{"compound": "Cd7S3SeTe3", "space_group": "Cm", "system": "I at the Te position (site 1 of 3), 1-in-9 replacement", "method": "r2SCAN+D4", "remark": "doubtful", "calculated largest gap near EF [eV]": 0.318}
{"compound": "RbBaRhF6", "space_group": "F-43m", "system": "Cl substituting for F, 16.7% Cl", "method": "HSE06", "calculated largest gap near EF [eV]": 4.093, "calculated occupied-unoccupied gap [eV]": 4.093}
{"compound": "In2Al3P5", "space_group": "Cm", "method": "LDA", "calculated largest gap near EF [eV]": 1.430, "calculated occupied-unoccupied gap [eV]": 1.430}
{"compound": "InAl5P6", "space_group": "C222", "system": "Si at the P position (next to 3 Al and 1 In), 1-in-12 replacement", "method": "HSE06", "calculated largest gap near EF [eV]": 1.421, "calculated occupied-unoccupied gap [eV]": 0.000}